free pair of neutral germanium and platinum atoms, lowest electronic state found, head-on collision, by centre-of-mass energy by scalar-relativistic r2SCAN (remark: not checked against measurements; lacks spin-orbit coupling, which matters here) => minimum internuclear distance at a collision energy of 1 eV 1.690 Å, minimum internuclear distance at a collision energy of 3 eV 1.645 Å, minimum internuclear distance at a collision energy of 10 eV 1.535 Å, minimum internuclear distance at a collision energy of 30 eV 1.369 Å, minimum internuclear distance at a collision energy of 100 eV 1.139 Å, minimum internuclear distance at a collision energy of 300 eV 0.908 Å